perovskite phase of BaTiO3, (001) film clamped to the lattice of SrMoO3, space group Cm, pseudocubic axes a ≤ b by PBEsol on r2SCAN+rVV10 geometries (remark: this method missed its lab check) -> ε∞ along a 6.20, optical dielectric constant along the b axis 6.20, high-frequency dielectric constant along c 5.62
low-cristobalite SiO2(101) carrying 4.9 single silanol (≡Si–OH) sites per nm², etch step (*O)2(*S)SiF + H2O(g) → (*O)2SiF(OH) + *SH (H2O breaking the Si-S back bond; S in place of one of the site's O neighbours), 1.63 nm² surface cell by rev-vdW-DF2//r2SCAN+rVV10 (remark: r2SCAN+rVV10 missed its lab check on barriers) -> energy barrier from the adsorbed reactants to the transition state 1.60 eV, E(TS) − E(separated reactants) 1.02 eV, reverse barrier height 0.58 eV
individual Co adatom on Co(0001) with a 25% monolayer coverage of I by transition-state theory on RPBE (remark: not checked against measurements; the added element's arrangement is assumed; the prefactor is assumed, and may be tenfold off) -> single-path hopping rate in the most favorable direction at 25 °C 1.6e+07 s⁻¹, single-path hopping rate in the most favorable direction at 100 °C 2.7e+08 s⁻¹, single-path hopping rate in the most favorable direction at 250 °C 7.2e+09 s⁻¹, single-path hopping rate in the most favorable direction at 400 °C 4.7e+10 s⁻¹
HfO2 film on the Si(001) substrate, O atom (bonded to 2 Si at 1.66 to 1.67 Å with an angle of 141°; 0.1 Å into the amorphous HfO2 from the interface) in a stack by HSE06 (remark: one small model of the interface) -> ground-state intrinsic atomic orbital (IAO) charge on the oxygen atom -0.89 e
gaseous bis(acetylacetonato)nickel (Ni(acac)2), Ni atom (bonded to 4 O), free gas-phase molecule by r2SCAN ΔSCF on r2SCAN+rVV10 geometries (remark: its lab check passed, but lacked some of these elements; its calibration, in a metal, may not carry over; functionals disagree widely; less sure for a transition metal in a compound) -> Ni 2p3/2 XPS binding energy on the vacuum scale with single-line experimental calibration 859.79 eV
CH3C(CH2)CH3(a) → CH3C(CH2)CH2(a) + H(a) on NiAl(110)-Al/Ni by harmonic transition-state theory on RPBE//rev-vdW-DF2 -> log10 of the reverse rate constant in s⁻¹ at 300 °C, per site at unit coverages 8.5, base-10 logarithm of the reactive sticking coefficient at 300 °C -14.6
CoCl2/SiH3N(CH3)2 thermal ALD of CoSi (CoCl2 dosed first) on Co/Si-terminated CoSi(100), doses: 10 Pa for 2 s then 100 Pa for 10 s, with 5 s purges by a mean-field microkinetic model on optB88-vdW//rev-vdW-DF2 (worse than guessing on published processes) (remark: this model missed its lab check; growth from the precursor alone may be false; some by-products' volatility is assumed; saturation is unsure, as dense layers rebuild the surface; self-limited growth, off the film's composition, with solid C favoured; the amount may depend on the film's assumed reach) -> net growth per cycle (GPC) of Co at 300 °C 10 atoms/nm², net growth per cycle (GPC) of Si at 300 °C 21 atoms/nm², net growth per cycle (GPC) of Co at 400 °C 27 atoms/nm², net growth per cycle (GPC) of Si at 400 °C 53 atoms/nm²
gas-phase dissociative ionization e⁻ + Ti(C5Me5)(OMe)3 → Ti(C5Me5)(OMe)2⁺ + OCH3 + 2 e⁻ by ωB97M-V//ωB97X-D3(BJ) (remark: not checked against measurements) -> thermochemical threshold at 0 K 9.53 eV
mono-H-terminated Si(100)-(2×1) (one H bonded to each dimer atom), etch step (*Si)SiI3 + I(g) → *Si• + SiI4(g) (I• breaking the last Si-Si back bond; once the site has reacted with 2 HI), 1.18 nm² surface cell by r2SCAN+rVV10 (remark: not checked against measurements; other bonds change too; without the halogen atom's spin-orbit coupling) -> binding energy of the reactant on the surface before reaction (negative if bound) -0.60 eV, reaction energy from the separated reactants to the separated products -1.03 eV
pristine RuAl (110) facet, surface Ru atom (bonded to H, 6 Al and 4 Ru; level with the adsorbate-free surface's top heavy atom; one of 2 alike) beside reacted SiH3(NMe2) (split into C2H7NSi (on Al and Ru) and 2 × H (on Ru)), at a coverage of 1.00/nm² by PBEsol ΔSCF on r2SCAN+rVV10 geometries (remark: its lab check passed, but had no case like this; other products may be lower) -> Ru 3d5/2 binding energy shift relative to the substrate peak -0.03 eV
gaseous WH2(NH2NH)Cp by ωB97X-D3(BJ) -> net dipole moment 4.16 D
vitreous Zr2Al2O7, one H2O molecule, at rest in the lowest-energy site of one cell, centered 2.06 Å from the nearest atom of the pristine glass, shortest contact H–O 1.32 Å by r2SCAN+rVV10 (remark: a learned potential made the glass; bonds of the glass change; for the intact gas, which may also react with the glass) -> total Bader charge of the molecule -0.05 e, r_max (longest bond in the molecule) 1.098 Å, greatest distance moved by any atom of the glass 0.65 Å, ΔE_strain of the amorphous host 0.68 eV